transition-state theory on optB88-vdW//r2SCAN+rVV10 predicts that the reaction N-H* + Mo(NMe2)4 → N-Mo(NMe2)3* + HNMe2 (Mo(NMe2)4 = tetrakis(dimethylamido)molybdenum) at a full inhibitor layer of acetylacetone (enol) (bound by Hacac + NH2* → C5H7O2* + NH3; 3.4 per nm²), less one molecule per cell, on a-Si3N4 with 4.3 NH2/nm² and 4.3 NH/nm² (1.16 nm² surface unit cell, gas-phase pressure of 10 Pa) (remark: not checked against measurements; its edge-sharing tetrahedra may be unusually reactive; its electronic state is in doubt; one patch of a glass that a learned potential made; the slab has a lower form; with estimated vibrations) has a log10 of the net turnover frequency in s⁻¹ at 150 °C, neglecting competing reactions of -31.9, a log10 of the net turnover frequency in s⁻¹ at 250 °C, neglecting competing reactions of -26.3 and a log10 of the net turnover frequency in s⁻¹ at 350 °C, neglecting competing reactions of -22.5.
transition-state theory on optB88-vdW//r2SCAN+rVV10 gives the reaction O-[C3H9Si]* + Ru(EtCp)2 → O-Ru(EtCp)* + [C3H9Si]EtCp (Ru(EtCp)2 = bis(ethylcyclopentadienyl)ruthenium) at a full inhibitor layer of (diethylamino)trimethylsilane (bound by SiMe3(NEt2) + H* → SiC3H9* + C4H11N; 2.8 per nm²) on OH-terminated amorphous SiO2 (4.1 OH nm⁻²) (1.45 nm² surface unit cell, gas-phase pressure of 10 Pa) (remark: not checked against measurements; a structure isn't fully relaxed; from a constrained structure, not a true saddle; one patch of a glass that a learned potential made; the final products' energy is unknown; the slab has a lower form; with estimated vibrations) a log10 of the net turnover frequency in s⁻¹ at 150 °C, neglecting competing reactions of -29.0, a log10 of the net turnover frequency in s⁻¹ at 250 °C, neglecting competing reactions of -24.1 and a log10 of the net turnover frequency in s⁻¹ at 350 °C, neglecting competing reactions of -20.7.
transition-state theory on rev-vdW-DF2//r2SCAN+rVV10 predicts that the reaction [C6H5N]H* + Ta(NtBu)(NMe2)3 → [C6H5N]Ta(NtBu)(NMe2)2* + HNMe2 (Ta(NtBu)(NMe2)3 = (tert-butylimido)tris(dimethylamido)tantalum) at a full inhibitor layer of aniline (bound by aniline → C6H6N* + ½ H2; 2.0 per nm²) on bare W(110) surface (1.48 nm² surface unit cell, gas-phase pressure of 10 Pa) (remark: not checked against measurements; with estimated vibrations) has a log10 of the net turnover frequency in s⁻¹ at 150 °C, neglecting competing reactions of -6.0, a log10 of the net turnover frequency in s⁻¹ at 250 °C, neglecting competing reactions of -6.2 and a log10 of the net turnover frequency in s⁻¹ at 350 °C, neglecting competing reactions of -6.3.
transition-state theory on optB88-vdW//r2SCAN+rVV10 gives the reaction Hf(NMe2)4 → HfC8H24N4(H)* (in which the surface's O-H bond parts, with what it took from the surface in brackets; Hf(NMe2)4 = tetrakis(dimethylamido)hafnium) at a full inhibitor layer of methoxytrimethylsilane (bound by SiMe3(OMe) + H* → SiC3H9* + CH4O; 2.5 per nm²), less one molecule per cell, on OH-terminated amorphous HfO2 (6.7 OH nm⁻²) (1.19 nm² surface unit cell, gas-phase pressure of 10 Pa) (remark: not checked against measurements; from a constrained structure, not a true saddle; one patch of a glass that a learned potential made; the product can fall back, so it assumes a further step that takes 1 s; with estimated vibrations) a log10 of the net turnover frequency in s⁻¹ at 150 °C, neglecting competing reactions of -3.2, a log10 of the net turnover frequency in s⁻¹ at 250 °C, neglecting competing reactions of -6.6 and a log10 of the net turnover frequency in s⁻¹ at 350 °C, neglecting competing reactions of -8.8.
transition-state theory on rev-vdW-DF2//r2SCAN+rVV10 gives the reaction Hf(NMe2)4 → C8H23HfN4* + H* (by C-H scission; Hf(NMe2)4 = tetrakis(dimethylamido)hafnium) at a full inhibitor layer of butylamine (bound by BuNH2 → C4H10N* + ½ H2; 6.1 per nm²) on bare Cu(111) surface (1.48 nm² surface unit cell, gas-phase pressure of 10 Pa) (remark: not checked against measurements; a surface atom is drawn up, over an unknown barrier; from a constrained structure, not a true saddle; the final products' energy is unknown; with estimated vibrations) a log10 of the net turnover frequency in s⁻¹ at 150 °C, neglecting competing reactions of -54.4, a log10 of the net turnover frequency in s⁻¹ at 250 °C, neglecting competing reactions of -45.1 and a log10 of the net turnover frequency in s⁻¹ at 350 °C, neglecting competing reactions of -38.7.
transition-state theory on HSE06-D3(BJ)//r2SCAN+rVV10 predicts that the reaction O-H* + MoF6 → O-MoF5* + HF at a full inhibitor layer of butylphosphonic acid (bound by BuPO3H2 + OH* → PC4H10O3* + H2O; 5.4 per nm²), less one molecule per cell, on OH-terminated amorphous Al2O3 (7.2 OH nm⁻²) (1.11 nm² surface unit cell, gas-phase pressure of 10 Pa) (remark: not checked against measurements; one patch of a glass that a learned potential made; the reference layer relaxed to a lower form; the slab has a lower form; with estimated vibrations) has a log10 of the net turnover frequency in s⁻¹ at 250 °C, neglecting competing reactions of -5.8, a log10 of the net turnover frequency in s⁻¹ at 400 °C, neglecting competing reactions of -4.9 and a log10 of the net turnover frequency in s⁻¹ at 550 °C, neglecting competing reactions of -4.3.
transition-state theory on rev-vdW-DF2//r2SCAN+rVV10 gives the reaction HfCp(NMe2)3 → Hf(C5H5)(NMe2)2* + NMe2* (HfCp(NMe2)3 = (cyclopentadienyl)tris(dimethylamido)hafnium) at a full inhibitor layer of aniline (bound by aniline → C6H6N* + ½ H2; 1.9 per nm²) on bare Ru(0001) surface (1.57 nm² surface unit cell, gas-phase pressure of 10 Pa) (remark: not checked against measurements; an unconfirmed saddle; with estimated vibrations) a log10 of the net turnover frequency in s⁻¹ at 150 °C, neglecting competing reactions of -23.0, a log10 of the net turnover frequency in s⁻¹ at 250 °C, neglecting competing reactions of -19.9 and a log10 of the net turnover frequency in s⁻¹ at 350 °C, neglecting competing reactions of -17.8.
transition-state theory on rev-vdW-DF2//r2SCAN+rVV10 gives the reaction Ru(C5H5)* + H2 → RuH* + CpH on TiN(111), with a full layer of O in the places of the next N, and H on one O in three, carrying the product of O-H* + RuCp2 → O-Ru(C5H5)* + CpH (0.93 nm² surface unit cell, gas-phase pressure of 10 Pa) (remark: not checked against measurements; a higher saddle may lie on the way; an unconfirmed saddle; its electronic state is in doubt; the saddle covers only an earlier part of the step; with estimated vibrations) a log10 of the net turnover frequency in s⁻¹ at 150 °C, neglecting competing reactions of -28.8, a log10 of the net turnover frequency in s⁻¹ at 250 °C, neglecting competing reactions of -22.0, a log10 of the net turnover frequency in s⁻¹ at 350 °C, neglecting competing reactions of -17.4 and a log10 of the net turnover frequency in s⁻¹ at 450 °C, neglecting competing reactions of -14.1.